DFT results

Within HSE06, RbHgAuSe₂ [P2/c] is found to have a calculated electronic band gap of 1.9 eV.
(H₃O)NO₃·2H₂O [P2₁2₁2₁] was studied in HSE06, where its calculated electronic band gap equals 5.7 eV.
HeZn6O6 [Pm-3] was studied in HSE06, where its calculated electronic band gap equals 3.1 eV.
Within r2SCAN, ScTiSi₂ [Amm2] is found to have a calculated electronic band gap of 0.0 eV.